Task: estimate the G0W0@ωB97X-D3(BJ)//ωB97X-D3(BJ) result for gaseous ZnH(iPr) (name: hydrido(isopropyl)zinc) (remark: not checked against measurements).
Answer: BE of occupied level 8 (levels counted from the highest, degeneracies grouped) 16.8 eV, BE of occupied level 9 (levels counted from the highest, degeneracies grouped) 16.9 eV, BE of occupied level 10 (levels counted from the highest, degeneracies grouped) 19.0 eV, BE of occupied level 11 (levels counted from the highest, degeneracies grouped) 22.2 eV and BE of occupied level 12 (levels counted from the highest, degeneracies grouped) 24.5 eV

Task: estimate the G0W0@ωB97X-D3(BJ)//ωB97X-D3(BJ) result for gaseous GaCl3(thf) (name: trichloro(tetrahydrofuran)gallium) (remark: not checked against measurements).
Answer: BE of occupied level 8 (levels counted from the highest, degeneracies grouped) 13.9 eV, BE of occupied level 9 (levels counted from the highest, degeneracies grouped) 14.0 eV, BE of occupied level 10 (levels counted from the highest, degeneracies grouped) 15.2 eV, BE of occupied level 11 (levels counted from the highest, degeneracies grouped) 15.7 eV, BE of occupied level 12 (levels counted from the highest, degeneracies grouped) 16.3 eV and BE of occupied level 13 (levels counted from the highest, degeneracies grouped) 16.4 eV

Task: estimate the G0W0@ωB97X-D3(BJ)//ωB97X-D3(BJ) result for gaseous InMe(NMe2)2 (name: bis(dimethylamido)(methyl)indium) (remark: not checked against measurements).
Answer: BE of occupied level 8 (levels counted from the highest, degeneracies grouped) 13.9 eV, BE of occupied level 9 (levels counted from the highest, degeneracies grouped) 14.7 eV, BE of occupied level 10 (levels counted from the highest, degeneracies grouped) 15.0 eV, BE of occupied level 11 (levels counted from the highest, degeneracies grouped) 15.3 eV, BE of occupied level 12 (levels counted from the highest, degeneracies grouped) 16.0 eV and BE of occupied level 13 (levels counted from the highest, degeneracies grouped) 19.5 eV

Task: estimate the G0W0@ωB97X-D3(BJ)//ωB97X-D3(BJ) result for gaseous Se(NH2)2 (name: diamidoselenium) (remark: not checked against measurements).
Answer: BE of occupied level 8 (levels counted from the highest, degeneracies grouped) 21.0 eV, BE of occupied level 9 (levels counted from the highest, degeneracies grouped) 26.9 eV and BE of occupied level 10 (levels counted from the highest, degeneracies grouped) 28.0 eV